Task: estimate the MS0 result for tetragonal TiSiO4 (titanium orthosilicate) (space group No. 119).
Answer: calculated E_g 2.63 eV

Task: estimate the PBEsol result for trigonal In3Al3P4As2 (space group No. 156) ((0001) in-plane biaxial strain of +1%).
Answer: calculated E_g 0.92 eV

Task: estimate the HSE06+D3 result for rhombohedral CB4Cl6O (space group No. 160) ([11-20], [0001] shear strain component = +4.5%).
Answer: calculated E_g 5.38 eV

Task: estimate the HSE06 result for tetragonal Ag5Li3 (space group No. 123) (at a pressure of 12 GPa).
Answer: calculated E_g 0.00 eV

Q: What does PBEsol give for monoclinic Ag3Cd2SbO6 (space group No. 12) (same cell size and shape as Ag3Cd2BiO6)?
A: The calculated E_g is 0.00 eV.

Q: What does PBEsol give for tetragonal Co4Mo3 (space group No. 139)?
A: The calculated E_g is 0.00 eV.

Q: What does PBEsol give for orthorhombic ordered Hf0.5Zr0.5O2 (space group No. 65)?
A: The calculated E_g is 3.61 eV.

Task: estimate the HSE06 result for hexagonal YbPdAs (space group No. 189) (remark: 4f levels left out).
Answer: calculated E_g 0.00 eV

Q: What does RS-DDH give for tetragonal Mg2SiTe4 (space group No. 121)?
A: The calculated E_g is 2.55 eV.

Q: What does HSE06@PBE give for an isolated sheet of SnS2 (tin(IV) sulfide)?
A: The calculated E_g is 2.44 eV.

Task: estimate the PBEsol result for rhombohedral Ca2AlBiO6 (space group No. 146).
Answer: calculated E_g 1.60 eV

Q: What does r2SCAN give for monoclinic Ag2ZnSiO4 (space group No. 12)?
A: The calculated E_g is 1.08 eV.

Q: What does PBEsol give for orthorhombic Ni8Bi2P (space group No. 71)?
A: The calculated E_g is 0.00 eV.

Task: estimate the GAM result for monoclinic Ag2AlGaTe4 (space group No. 7).
Answer: calculated E_g 0.57 eV

Task: estimate the HSE06+D3 result for monoclinic Ge2H4O2SSe (space group No. 7).
Answer: calculated E_g 3.20 eV

Q: What does HSE06+D3 give for monoclinic C2HgN2Se2 (space group No. 12)?
A: The calculated E_g is 2.91 eV.

Q: What does RS-DDH give for monoclinic C6H6BFO2 (space group No. 14) ((010) in-plane biaxial strain of -1%)?
A: The calculated E_g is 6.52 eV.

Q: What does HSE06+D3 give for rhombohedral ScSiSe3 (space group No. 148)?
A: The calculated E_g is 2.09 eV.

Task: estimate the LDA result for rhombohedral Sr2SI2 (space group No. 166).
Answer: calculated E_g 2.66 eV

Q: What does HSE06+D3 give for Sb2Se2Te (space group R-3m) (+2% uniaxial strain along [0001])?
A: The calculated E_g is 0.94 eV.

Task: estimate the LDA result for tetragonal Sc2Ag2Cu2MgIn (space group No. 115).
Answer: calculated E_g 0.00 eV

Task: estimate the M11 result for trigonal PbBi2O6 (space group No. 162).
Answer: calculated E_g 5.89 eV
In experiments on it, the optical gap is 1.92 eV (PbSb2O6 type, diffuse reflectance).

Q: What does LDA give for TiAl3-type Pd3In ((001) in-plane biaxial strain of -3%)?
A: The calculated E_g is 0.00 eV.

Q: What does PBEsol+DMFT give for W5Mo4Fe (space group P4/mmm)?
A: The calculated E_g is 0.00 eV.